First-principles data

chlorinated rutile TiO2(110), with 2.6 terminal Cl and 2.6 bridging Cl per nm², etch step *TiCl + HF(g) → *TiCl-F + H (on 1 O) (HF splitting its H-F bond), 1.15 nm² cell by rev-vdW-DF2//r²SCAN+rVV10 (remark: not checked against measurements; a barrierless path may exist; a higher saddle may lie on the way; includes the strain of a crowded layer; other bonds change too; sensitive to the slab's thickness; the product isn't quite the equation's; the saddle covers only a later part of the step; the saddle covers only part of the step; the saddle may be that of another motion) => backward reaction barrier 0.57 eV
F/H-terminated AlN(10-10) (one F per surface Al, one H per surface N), etch step *Al + *NH2 + HF(g) → *Al-F + NH3(g) (HF turning NH2 into NH3; once the site has reacted with 1 HF), 0.93 nm² cell by rev-vdW-DF2//r²SCAN+rVV10 (remark: not checked against measurements; a higher saddle may lie on the way; the saddle covers only a later part of the step; the saddle covers only part of the step) => backward barrier from the surface-bound products 1.61 eV
adsorbate-free ZrN(100), etch step *Zr + *NH2 + HF(g) → *Zr-F + NH3(g) (HF turning NH2 into NH3; once the site has reacted with 2 HF), 1.36 nm² cell by RPBE//r²SCAN+rVV10 (remark: not checked against measurements; its electronic state is in doubt) => backward barrier from the adsorbed product state 1.72 eV
α-cristobalite SiO2(101) with 4.9 single silanols per nm², etch step (*NH)Si(CH3)3 + HF(g) → *NH2 + SiF(CH3)3(g) (HF breaking the last Si-N back bond), 1.63 nm² cell by HSE06-D3(BJ)//r²SCAN+rVV10 with a CCSD(T) cluster correction (remark: r2SCAN+rVV10 missed its lab check on barriers; a higher saddle may lie on the way; the saddle covers only a later part of the step; the saddle covers only part of the step) => backward barrier from the surface-bound products 0.99 eV